[r2SCAN] V_O with added H near the a-Al2O3/a-InGaZn4O7 interface, 0.7 angstroms inside the Al2O3 (amorphous) from interface 1 (remark: one site in one model; a metastable level in HSE06; the passivant doesn't stay bonded at the defect; includes a wider rearrangement of the stack; its depth differs with its charge; the same calculation in HSE06 missed its lab check): (+2/+1) charge transition level above the VBM of amorphous InGaZn4O7 = 0.22 eV
[TASK] vacant O site with NH introduced, near the interface of amorphous HfO2 on amorphous InGaZn4O7, 0.6 angstroms inside the InGaZn4O7 (amorphous) from interface 1 (remark: one site in one model; a metastable level in HSE06; the glass itself may hold the carrier; the passivant doesn't stay bonded at the defect; includes a wider rearrangement of the stack; the same calculation in HSE06 missed its lab check): (+4/+3) charge transition level above the VBM of amorphous InGaZn4O7 = 0.08 eV